Compound  Symmetry  System  Method  Remark  Result
(10-10)-oriented ScIrSn surface  P-62m  thickness t = 19.5 Å  PBEsol  -  WF 4.1 eV
(10-10)-oriented SrPtZn surface  P-62m  thickness t = 12.5 Å  PET-OMat-S (machine-learned potential)  -  surface energy γ 0.7 J/m^2
Mn3Cu4Ge2  -  (10-10) thin film, ≈12-Å-thick layer, indices in the ordered crystal's lattice basis  HSE06  -  net magnetization 1.3 Bohr magnetons per atom
(010)-oriented Pd2NiTe4 surface  C2/m  thickness t = 10.2 Å  PBEsol  -  electronic DOS in a window of about ±0.2 eV centered on the Fermi energy 0.594 states/eV per atom
Sc4Pt2PdCu  R-3m  Ag atom occupying a Pt lattice site (Ag_Pt), 1/8 substitution  PBEsol  -  ΔE_sub 2.0 eV
(100)-oriented MgGa2GeO6 surface  C2/c  thickness t = 8.3 Å  HSE06  -  electron affinity (EA) 4.1 eV
SrPdAg4  F-43m  -  rVV10  doubtful: the average over energy may be far from the value at the Fermi level itself, and can even change the other way  electronic DOS in a window of about ±0.4 eV centered on the Fermi energy 0.300 states/eV per atom
In2Al2NAs3  Amm2  Cd substituting for In (next to 2 As and 2 N), 25% Cd  LDA  -  electronic DOS in a window of about ±0.4 eV centered on the Fermi energy 0.260 states/eV per atom
ZrTiSe4  P2/m  Bi atom occupying a Zr lattice site (Bi_Zr), 1/4 substitution  HSE06+D3(BJ)  -  ΔE_sub 4.5 eV
RuNi  P3m1  (11-20) surface, 3.9 Å film  PET-OMat-S (machine-learned potential)  -  surface energy γ 2.6 J/m^2
Sc2Ge2Se5  Cm  -  r²SCAN+SOC  -  hole conductivity effective mass (directional harmonic mean) 0.316 m₀
Pb4S3Se  P-1  neutral Se monovacancy (V_Se), 32-atom host supercell  HSE06  -  computed largest gap near E_F 0.433 eV; computed ε(lowest unoccupied) − ε(highest occupied) 0.433 eV
Sr2Ca6Ir  Fm-3m  (111) surface, 13.0 Å film  PBEsol  doubtful  electronic DOS in a window of about ±0.2 eV centered on the Fermi energy 0.846 states/eV per atom
BaPdSiGe2  I4mm  As atom occupying a Ge lattice site (As_Ge), 1/10 substitution  r²SCAN  -  a 4.552 Å; length of lattice vector c 10.17 Å; avg. dopant–NN distance (4 neighbors) 2.622 Å; ΔV_atom/V_atom 0.077 %
(010)-oriented Ba2MnB2O6 surface  C2/m  thickness t = 8.0 Å  HSE06  not the ground state  maximum local spin moment 4.405 μ_B
MgZn2SSe2  I-4m2  -  SevenNet-0 (machine-learned potential)  -  single-crystal elastic constant C44 29.98 GPa; Poisson's ratio (Voigt–Reuss–Hill average) 0.328; v_L (polycrystal) 4.642 km s⁻¹; transverse acoustic velocity v_T in polycrystalline form 2.349 km s⁻¹; Debye temperature Θ_D from the average sound velocity 273.5 K
(11-20)-oriented CsIBr2 surface  R-3m  thickness t = 9.6 Å  rev-vdW-DF2  doubtful: it includes the strain energy of another functional's geometry  surface energy γ 0.2 J/m^2
reidite (ZrSiO4)  I41/a  vanadium atom occupying a Si lattice site, 1/4 substitution  HSE06  -  ΔE_sub 0.9 eV
Sb2AsS2  C2/m  two-dimensional (2D) nanosheet, 1 ML  HSE06+D3  -  electron affinity (EA) 3.2 eV
La3PdPt3Ga4  Imm2  -  PET-MAD-S 1.6 (machine-learned potential)  -  bulk modulus 86 GPa
Zr4NbC5  I4/mmm  -  PET-OMat-S (machine-learned potential)  -  ΔE_f -0.8 eV/atom
ilmenite MgTiO3  -  Te atom occupying a Mg lattice site (Te_Mg), 1/8 substitution  r²SCAN+rVV10  -  ΔE_sub 8.9 eV
IrO2  P42/mnm  V substituting for Ir, 1 in 8  r²SCAN+rVV10  doubtful  net spin magnetic moment per cell 1.55 μ_B
Zr6PdSe2  -  (10-10) film, about 13 Å thick (on the ordered crystal's own axes), with Hf for the outermost Zr  HSE06  -  electronic DOS in a window of about ±0.2 eV centered on the Fermi energy 0.645 states/eV per atom